Simulation summary

Within r²SCAN+rVV10 with HSE06 band edges, monolayer SnS on a W(100) electrode (remark: the sheet didn't stay whole; this method failed a lab check: a barrier's change between two contacts, against spectra) is found to have a Schottky barrier to the conduction band of 0.568 eV and a Schottky barrier to the valence band of 1.57 eV.
Within r²SCAN+rVV10, a NbIr₃(100) [Pm3̄m]/Nb(110) [Im3̄m] stack is found to have a work of separation (WoS) of 6.32 J m⁻², a shortest distance across the interface of 2.65 Å and a Φ(NbIr₃) − Φ(Nb) of 0.35 eV.
crystalline W₃AlN₄ on top of Al₂O₃, with 2 interfacial O atoms per nm² was studied in r2SCAN (remark: a learned potential made the glass; this method failed its lab check), where its effective work function equals 4.772 eV.
Ibam Ti6Ge5(010) on Ia-3 Gd2O3(110) was studied in r²SCAN+rVV10, where its shortest distance across the interface equals 1.86 Å and its dipole potential step across the interface equals 2.33 eV.
a LaPd₃(100) [Pm3̄m]/KSmS₂(101̄4) [R3̄m] stack was studied in r²SCAN+rVV10, where its shortest distance across the interface equals 2.70 Å and its dipole potential step across the interface equals 1.27 eV.
Within HSE06 with spin–orbit coupling, InAs/InAs0.3125P0.4375Sb0.25 on InAs(001) is found to have a conduction band offset (InAs₀.₃₁₂₅P₀.₄₃₇₅Sb₀.₂₅ relative to InAs) of 0.239 eV, a valence band offset (InAs relative to InAs₀.₃₁₂₅P₀.₄₃₇₅Sb₀.₂₅) of -0.121 eV, a calculated band gap Eg of InAs of 0.300 eV and a calculated band gap Eg of InAs₀.₃₁₂₅P₀.₄₃₇₅Sb₀.₂₅ of 0.418 eV.
C2/m TaSb2(001) on P21/c As2S3(010) was studied in r²SCAN+rVV10 with HSE06 band edges (remark: this method failed a lab check: a barrier's change between two metals on one substrate), where its Schottky barrier to the conduction band equals 1.33 eV and its Schottky barrier to the valence band equals 1.38 eV.
AlAs(001) contacted by WIr₃ was studied in r²SCAN with HSE06 band edges (remark: this method failed its lab check), where its Schottky barrier to the conduction band equals 0.80 eV and its Schottky barrier to the valence band equals 1.19 eV.